Compound & Symmetry & Case & Theory & Remark & Result & expt. \\
\hline
CdAt$_3$ & C2, no. 5 & substitutional Br impurity at the At site (site 1 of 4), 1 in 24 & LDA & doubtful: it includes the strain energy of another functional's geometry & substitution energy E$_{sub}$ -0.7 eV & - \\
NbSn$_2$S$_6$ & R-3, no. 148 & neutral interstitial Li atom, 36-atom cell, from the pure elements & r2SCAN & doubtful: it includes the strain energy of another functional's geometry & E$_{form}$ -2.5 eV & - \\
CaHI & - & substitutional Sr impurity at the Ca site in a sheet, 25% Sr & HSE12 & - & calculated largest energy gap near the Fermi level 5.091 eV; calculated electronic gap between occupied and empty levels 5.091 eV & - \\
KV2Br2Cl4 & C2 & - & PBEsol & - & formation energy per atom -1.4 eV/atom & - \\
KTlSe$_3$ & Cmc2$_1$, no. 36 & - & r2SCAN & - & electron effective mass 0.28 m_e & - \\
Ti$_4$Cu$_3$ & P6/mmm, no. 191 & - & PBEsol & - & elastic-constant Debye temperature T$_D$ 403.7 K & - \\
CdHg$_3$Zn$_2$S$_6$ & P3m1, no. 156 & neutral S-site vacancy (site 6 of 6), 36-atom cell & HSE06 & - & average displacement of first-nearest-neighbor atoms away from the defect site 0.019 angstrom; largest atomic shift in the host crystal 1.442 angstrom & - \\
gamma-CuI & F-43m & (110) surface, 12.6 Å film & r2SCAN & - & ionization potential (IP) 4.8 eV & CuI (F-43m): ionisation energy 6 eV (photoemission threshold) \\